Computed values

| Compound | System | Theory | Remark | ⁶⁷Zn C_Q [MHz] |
|---|---|---|---|---|
| amorphous In-Zn oxide (In:Zn = 1:5) | Zn atom (bonded to 4 O at 1.94 to 2.01 Å), defect-free, quenched sample 4 | LAK on r²SCAN geometries | such values missed their lab check; a learned potential made the glass | 22.2 |